When Hg4InGa7O16 (C2/m) is calculated with HSE06 hybrid DFT, the least vertical distance from the electrons' band to the next, near its edge, in HSE06, up to 5 eV is 2.33 eV.